neutral aqueous hydrolysis of Sn(OH)$_{3}$–OSn(OH)$_{3}$ (a cluster mimicking SnO$_{2}$) at the Sn–O bond, hydrolysis pathway, in pure water, 3 extra water molecules treated explicitly by ωB97M-V/SMD//B3LYP-D4 (remark: this method missed its lab check; the metal has fewer neighbors than in many solids, so may react far more easily than its film; the metal may hold too few waters; ωB97M-V's barriers on metals are below measured ones; forms with a further bridge, which can be much lower, were left out) → ΔG‡ at 25 °C (maximum rise in G from the reactants or any prior minimum) 47.2 kJ mol⁻¹, log₁₀(k$_{TST}$/s⁻¹) per bond (pure H₂O, 25 °C) 4.5
gas-phase proton-transfer reaction RuOF$_{4}$ + HCOOH → RuO(HCOO)F$_{3}$ + HF by PBE0-D3(BJ)//ωB97X-D3(BJ) (ωB97X-V for some structures) (remark: the same calculation in ωB97M-V missed its lab check on activation energies; the saddle lies below the separated products) → enthalpy barrier at 298 K with respect to the free reactants on the singlet potential energy surface -22.9 kJ mol⁻¹
ZnO:Lu (P6_3mc, N_Lu = 5.9×10²⁰ cm⁻³, substitutional on 1.39% of the Zn sublattice), neutral dopants in a periodic supercell, undoped r2SCAN lattice parameters, without SOC by TASK on r²SCAN geometries (remark: the same calculation in HSE06 missed its lab check) → ε$_{F}$ − ε$_{v}$ 2.847 eV, doping-induced increase in optical bandgap 0.873 eV, optical effective mass of the conduction electrons 0.399 mₑ, bare plasma energy 1.42 eV
H-terminated 4H-SiC(0001) (one H per surface Si atom), etch step (*C)3Si• + HCl(g) → (*C)3SiCl + H(g) (the dangling bond taking Cl from HCl), periodic slab with a lateral area of 0.98 nm² by transition-state theory on HSE06-D3(BJ)//r²SCAN+rVV10 (remark: this method missed its lab check on barriers; on the hexagonally stacked one of this polytype's two terraces; semilocal DFT tends to lower or remove radicals' barriers) → log₁₀[r(1 Torr, 25 °C)/s⁻¹] for reaction from the gas phase (r per free site) 0.8, log₁₀[r(1 Torr, 250 °C)/s⁻¹] for reaction from the gas phase (r per free site) 1.9, log₁₀[r(1 Torr, 600 °C)/s⁻¹] for reaction from the gas phase (r per free site) 2.6, decadic logarithm of the barrier-crossing rate constant in s⁻¹ from the adsorbed state at 25 °C 6.9, decadic logarithm of the barrier-crossing rate constant in s⁻¹ from the adsorbed state at 250 °C 8.8